Calculations on CdO3Zn2 (Cm) (ε_[100] = -1.5%, uniaxial) with CHGNet 0.3.0 (machine-learned potential) yield a V/N of 13.8 Å3/atom.

Calculations on CSi7 (P-43m) (-1.5% biaxial strain parallel to (001)) with Tersoff (force field) yield a V/N of 16.7 Å3/atom.

With MACE-MPA-0 (machine-learned potential), we obtain for ordered Sn0.5Ge0.25Si0.25 (Pmm2) a V/N of 28.0 Å3/atom.

With GGA-PBEsol, we obtain for Ag5As (R32) a V/N of 17.0 Å3/atom.